SrMg₂As₂ [P-3m1], under uniaxial strain of +3% in the [0001] direction | PBEsol | frequency of the lowest Γ-point optical mode (negative values denote imaginary frequencies) 103.4 cm⁻¹ | mean phonon thermal conductivity κph at a temperature of 300 K 5.971 W/(m·K) | lattice thermal conductivity perpendicular to the c axis at 300 K 6.102 W/(m·K) | c-axis lattice thermal conductivity at 300 K 5.708 W/(m·K) | average lattice thermal conductivity of the isotopically pure crystal at 300 K 6.038 W/(m·K)
Ge₂SiN₄ [Imma], -0.75% (001) biaxial strain | HSE06 | calculated lowest direct bandgap 3.744 eV
Y₃ZrN₄ [Cmmm] | PBEsol | electrical resistivity at 300 K 15.2 uOhm cm
2H-SnS2 [P-3m1], +0.75% shear strain between [1-100] and [0001] | PET-MAD-S 1.6+D3(BJ) (machine-learned potential) | ΔE vs. the undeformed cell 0.061 meV atom⁻¹ | shearing stress 0.095 GPa
Mg₂Cd₅STe₆ [R3m], +2.4% biaxial (0001) strain at constant perpendicular cell length | HSE06 | calculated lowest direct bandgap 1.248 eV | ΔE vs. the undeformed cell 10.64 meV atom⁻¹ | average in-plane stress (tensile positive) 2.025 GPa
Sc3In2Al2N7 [R-3m], +1% biaxial strain in the (0001) plane | PET-OMat-S (machine-learned potential) | volume per atom 11.2 Å³ per atom
LiIn2SbTe2 [I-4m2], -0.75% biaxial strain in the (110) plane | PBEsol+D3(BJ) | volume per atom 31.2 Å³ per atom
Mg₄ZnCdS₆ [C2/m] | MACE-MPA-0 (machine-learned potential) | Hill shear modulus 33.97 GPa | VRH-averaged elastic modulus E 87.73 GPa | polycrystalline Poisson's ratio ν (Hill average) 0.291 | polycrystalline longitudinal sound velocity 5.684 km/s | polycrystalline shear wave velocity 3.084 km/s | θD from elastic constants 390.1 K
ReRh₂ [Immm] | PBEsol | volume per atom 13.8 Å³ per atom
ordered In₀.₈Ga₀.₂As₀.₂P₀.₈ [Imm2] | r2SCAN | frequency of the lowest Γ-point optical mode (negative values denote imaginary frequencies) 49.34 cm⁻¹ | mean phonon thermal conductivity κph at a temperature of 300 K 23.14 W/(m·K) | average lattice thermal conductivity of the isotopically pure crystal at 300 K 23.31 W/(m·K)
Ti₆AgGe [P-6m2] | PBEsol (remark: doubtful: the average over energy may be far from the value at the Fermi level itself, and can even change the other way) | near-Fermi-level density of states (DOS, window half-width ≈ 0.2 eV) 1.117 states/eV per atom
MgTiRhAl [F-43m] | PBEsol | elastic stiffness constant C44 104.0 GPa | polycrystalline Poisson's ratio ν (Hill average) 0.300 | polycrystalline longitudinal sound velocity 6.341 km/s | polycrystalline shear wave velocity 3.390 km/s | θD from elastic constants 458.0 K